DFT results

r²SCAN+rVV10 gives a free-standing (110) film of 2 cation layers cut from α-PbO2-type (Pbcn) SnO2 (indexed on a 4.7 × 5.7 × 5.2 Å cell, bare) (remark: not checked against measurements) a γ$_{surf}$ (mean of both faces) of 1.6 J m-2, a ΔE vs. bulk rutile (P42/mnm) of 1029.4 meV per cation, a bulk energy of the corresponding polymorph with respect to rutile (P42/mnm) of 41.3 meV per cation and an unsigned vacuum potential jump ΔV$_{vac}$ between opposite faces of 0.00 eV.

r²SCAN on r²SCAN+rVV10 geometries gives a T-phase (P42/nmc) Hf$_{0.5}$Zr$_{0.5}$O$_2$ (112) film with 8 layers of metal ions and vacuum on both sides (indices in the a, b, c = 3.6, 3.6, 5.2 Å setting, Hf/Zr alternating plane by plane, after adsorption of 1 HCl per side per 37 Å² cell) (remark: not checked against measurements; it may have no barrier to the lower form; only metastable) a γ$_{surf}$ (mean of both faces, relative to the crystal and free HCl at 0 K) of 0.6 J m-2 and an energy measured from the monoclinic (P21/c) bulk and a reservoir of free HCl at 0 K of 283.0 meV per cation.

PBEsol on r²SCAN+rVV10 geometries gives a free-standing (100) film of 8 cation layers cut from rock salt (Fm-3m) GaN (2×2 cell, with 2 H2O taken up on each face per 36 Å² cell) (remark: the same calculation in r2SCAN+rVV10 missed its lab check; it may have no barrier to the lower form; only metastable) a γ$_{surf}$ (mean of both faces, relative to the crystal and free H2O at 0 K) of -1.3 J m-2 and an adsorption energy per H$_2$O relative to the bare film (negative if favorable) of -2.563 eV.

r²SCAN on r²SCAN+rVV10 geometries predicts that a substrate-free ultrathin HfO$_2$ film (polar orthorhombic Pmn21 parent phase, (100) orientation, 8 cation layers) (indexed with a = 3.4 Å, b = 5.1 Å, c = 3.8 Å, coverage of 2 H$_2$O per 39 Å² on each surface) (remark: the same calculation in r2SCAN+rVV10 missed its lab check) has a γ$_{surf}$ (mean of both faces, relative to the crystal and free H2O at 0 K) of 0.3 J m-2 and an adsorption energy per H$_2$O relative to the bare film (negative if favorable) of -2.021 eV.

one-shot HSE06 on r²SCAN+rVV10 orbitals and geometries gives a free-standing (0001) film of 10 cation layers cut from wurtzite (P63mc) ZnO (2×2 cell, with 2 × (OH⁻ added on the positive face and H⁺ added on the negative face) per 36 Å² cell) (remark: not checked against measurements) a γ$_{surf}$ (mean of both faces, relative to the crystal and free H2O at 0 K) of 0.4 J m-2 and a relative energy (bulk P63mc wurtzite plus free H$_2$O at 0 K set to zero) of 50.0 meV per cation.

r²SCAN+rVV10 gives a free-standing α-Ga$_2$O$_3$(10$\bar{1}$0) slab (corundum, R$\bar{3}$c) with 9 cation layers (hkl relative to a 5.0 Å × 5.0 Å × 13.4 Å cell, unpassivated) (remark: not checked against measurements) a γ$_{surf}$ (mean of both faces) of 2.0 J m-2, a ΔE vs. bulk β (C2/m) of 472.6 meV per cation, a parent-phase energy relative to β (C2/m) of -1.3 meV per cation and an unsigned vacuum potential jump ΔV$_{vac}$ between opposite faces of 0.01 eV.

HSE06 on r²SCAN+rVV10 geometries gives a free-standing (100) film of 6 cation layers cut from antipolar orthorhombic (Pbca) ZrO2 (indexed on a 10.1 × 5.3 × 5.1 Å cell, at +1.5% biaxial strain, bare) (remark: not checked against measurements; it may have no barrier to the lower form; only metastable) a γ$_{surf}$ (mean of both faces, relative to the equally strained crystal) of 1.7 J m-2, an energy above the unstrained bulk P21/c phase of 554.2 meV per cation and an unsigned vacuum potential jump ΔV$_{vac}$ between opposite faces of 0.00 eV.

r²SCAN on r²SCAN+rVV10 geometries predicts that an unsupported (010) thin film of brookite-phase TiO$_2$ with 6 cation layers (indexed with a = 9.2 Å, b = 5.4 Å, c = 5.1 Å, coverage of 2 H$_2$O per 47 Å² on each surface) (remark: the same calculation in r2SCAN+rVV10 missed its lab check) has a γ$_{surf}$ (mean of both faces, relative to the crystal and free H2O at 0 K) of 0.2 J m-2 and an adsorption energy per H$_2$O relative to the bare film (negative if favorable) of -1.215 eV.

LDA on rescaled PBEsol geometries gives the crystal surface cut parallel to the (7 11 9) plane of cubic TiN (Fm$\bar{3}$m) (unreconstructed, vicinal to Ti-terminated (111), second-lowest-energy step-edge termination (PBEsol, midway chemical potentials), least-coordinated atom Ti with 2 neighbours, stoichiometric) (remark: not checked against measurements) a γ$_{surf}$ (chemical potentials midway between the pure elements' limits) of 4.4 J m-2.

In the lab, Co (phase not stated) shows a mean surface energy of 2.282 J/m² (high temperature, printed temperature unit doubtful). LDA on rescaled PBEsol geometries predicts that the hexagonal Co (4$\bar{1}$$\bar{3}$0) surface (P6$_3$/mmc) (unreconstructed stepped surface, (10$\bar{1}$0) terraces with closely spaced top two planes, PBEsol minimum-energy edge termination with 7-fold coordinated Co as its least coordinated atom) (remark: not checked against measurements) has a γ$_{surf}$ of 3.2 J m-2.